[DFT (PBEsol)] RbMoRuAs2 (space group I-4m2): DOS near E_F (about ±0.2 eV) = 0.608 states/eV per atom
[DFT (PBEsol)] rock-salt TaC (space group Fm-3m), (110) surface, 9.4 Å film: DOS near E_F (about ±0.2 eV) = 0.380 states/eV per atom
[DFT (PBEsol)] (11-20) WSiC2 surface (space group P3m1, No. 156), slab thickness = 7.8 Å: DOS near E_F (about ±0.2 eV) = 0.372 states/eV per atom
[DFT-LDA] CaAl2PbSi (space group P3m1, No. 156): DOS near E_F (about ±0.2 eV) = 0.245 states/eV per atom
[DFT (PBE)] (1 1 0) AuCuCd2Pb2 surface (space group F222, No. 22), slab thickness = 4.8 Å (remark: doubtful): DOS near E_F (about ±0.2 eV) = 0.444 states/eV per atom
[r2SCAN meta-GGA] (1 1 0) Ni2Au3Al3 surface (space group P4mm, No. 99), slab thickness = 6.9 Å: DOS near E_F (about ±0.2 eV) = 0.447 states/eV per atom
[r2SCAN meta-GGA] Ta2BP (space group R-3m, No. 166): DOS near E_F (about ±0.2 eV) = 0.357 states/eV per atom, average v_F = 4.693 10⁵ m/s
[optB88-vdW] (11-20) ZrWC2 surface (space group P-6m2, No. 187), slab thickness = 9.1 Å: DOS near E_F (about ±0.2 eV) = 0.641 states/eV per atom
[DFT (PBE)] (11-20) RuNiSi4 surface (space group R-3m, No. 166), slab thickness = 5.8 Å (remark: doubtful): DOS near E_F (about ±0.2 eV) = 0.442 states/eV per atom
[DFT (PBEsol)] (10-11) Ti3O2 surface (space group R-3c, No. 167), slab thickness = 6.3 Å: DOS near E_F (about ±0.2 eV) = 0.729 states/eV per atom
[DFT (PBE)] (1 1 0) Ti2CoAl3 surface (space group P4mm, No. 99), slab thickness = 6.1 Å: DOS near E_F (about ±0.2 eV) = 1.042 states/eV per atom
[DFT (PBE)] (1 1 0) TiNbGe4 surface (space group F222, No. 22), slab thickness = 8.7 Å: DOS near E_F (about ±0.2 eV) = 0.734 states/eV per atom